First-principles data

1. Hf2(AsO4)2(SO4) in Cc, (010)-oriented surface, outermost layer half a plane of Hf, subsurface O, 3 O, 2 O, 2 O, AsS, 3 O and O, from the bulk band edges: DFT-r2SCAN CBM depth below vacuum 2.79 eV
2. Sn2S3 (tin sesquisulfide) in P21/m, (10-1)-oriented surface, outermost layer SnS, subsurface S, from the bulk band edges: r²SCAN+rVV10 CBM depth below vacuum 4.86 eV [measured: Sn2S3 (Pnma): electron affinity = 3.56 eV (single crystal, 300 K, XPS and IPES)]
3. RuSbTe(100) in P21, outermost layer SbTe, subsurface 2 Ru, from the bulk band edges: DFT-HSE06 CBM depth below vacuum 3.79 eV
4. Rb2Co3S4 (rubidium cobalt sulfide) in Ibam, (101)-oriented surface, outermost layer S, subsurface S, from the bulk band edges: DFT-HSE06 CBM depth below vacuum 2.96 eV
5. Sr2P2S6(100) in P21/c, outermost layer S, subsurface S and Sr, from the bulk band edges: DFT-HSE06 CBM depth below vacuum 2.22 eV
6. MgNi2O3 (magnesium nickel oxide) in Immm, (010)-oriented surface, outermost layer MgNi2O3, subsurface MgNi2O3, from the bulk band edges: DFT-HSE06 CBM depth below vacuum 0.89 eV
7. Ti2Pd2InBi intermetallic in I-42d, (101)-oriented surface, outermost layer TiBi, subsurface Pd and TiIn, from the bulk band edges: DFT-HSE06 CBM depth below vacuum 3.69 eV
8. Sr3CaRhO6 in R-3c, (02-21) surface, ending in O over SrCaO (out of SrCaO2) and O, from the bulk band edges: DFT-r2SCAN CBM depth below vacuum 3.30 eV
9. wurtzite-stannite Ag2HgSnS4(010), outermost layer Ag2S2, subsurface S, from the bulk band edges: r²SCAN+rVV10 CBM depth below vacuum 5.27 eV
10. C24H20BNa (NaBPh4) in I-42m, (110)-oriented surface, outermost layer H, subsurface C, from the bulk band edges: DFT-HSE06 CBM depth below vacuum 1.17 eV
11. Pr(HPO3)(H2PO2)·2H2O(010) in P212121, outermost layer HO, subsurface H, from the bulk band edges: r²SCAN+rVV10 (remark: 4f levels left out) CBM depth below vacuum 1.38 eV
12. rutile-type manganese difluoride(100), outermost layer F, subsurface Mn, from the bulk band edges: DFT-HSE06 CBM depth below vacuum 3.00 eV